Simulation summary

tetragonal tin(101)/cubic boron arsenide (110) junction, coincidence cell 3
functional: r2SCAN+rVV10
remark: this method failed a lab check: work of separation
work of separation: 1.29 J/m²

cubic barium telluride (100)/orthorhombic zirconia(100) junction
functional: r2SCAN+rVV10
work of separation: 0.787 J/m²
shortest distance across: 2.81 Å
interface dipole: -0.794 eV

P6/mmm YSi2(11-20) on Pmn21 Ag3PS4(100)
functional: r2SCAN+rVV10
shortest distance across: 2.50 Å
interface dipole: -0.380 eV

tetragonal Nb5Se4(110) contact to tetragonal lithium cyanamide (100)
functional: r2SCAN+rVV10 with HSE06 band edges
remark: this method failed a lab check: a barrier's change between two metals on one substrate
electron barrier: 2.22 eV
hole barrier: 2.69 eV

orthorhombic platinum monogermanide (101) contact to cubic copper(I) chloride (110)
functional: r2SCAN+rVV10 with HSE06 band edges
remark: this method failed a lab check: a barrier's change between two metals on one substrate
electron barrier: 1.36 eV
hole barrier: 1.00 eV

Fm-3m Rh(100) on P-3m1 Ba3MgNb2O9(10-12), fit 2
functional: r2SCAN+rVV10
shortest distance across: 2.00 Å
interface dipole: 1.39 eV

rhombohedral chromia(01-12)/rhombohedral alumina(01-12) junction, coincidence cell 2
functional: r2SCAN+rVV10
work of separation: 4.13 J/m²
shortest distance across: 1.86 Å
interface dipole: -0.223 eV

Fm-3m Na2S(111) on R-3m Bi2Se3(0001)
functional: r2SCAN+rVV10
work of separation: 0.250 J/m²
shortest distance across: 2.94 Å
interface dipole: -0.723 eV

tetragonal bismuth oxyfluoride (001)/cubic strontium titanate (100) junction
functional: r2SCAN+rVV10
work of separation: 1.68 J/m²
shortest distance across: 1.99 Å
interface dipole: -0.234 eV

trigonal magnesium iodide (0001)/trigonal calcium magnesium nitride (0001) interface
functional: r2SCAN+rVV10 with HSE06 band edges
valence offset (film less substrate): -3.16 eV
conduction offset (film less substrate): -2.32 eV

1L palladium diselenide supported on molybdenum disilicide (110)
functional: r2SCAN+rVV10
remark: the sheet didn't stay whole
unrelaxed work of separation: 2.12 J/m²
spacing: 2.59 Å
work function of the contact: 4.17 eV
change of vacuum level on adding the sheet: 0.780 eV

Fm-3m MgO(100) on R-3m KYS2(10-14)
functional: r2SCAN+rVV10 with HSE06 band edges
valence offset (film less substrate): -0.540 eV
conduction offset (film less substrate): 2.90 eV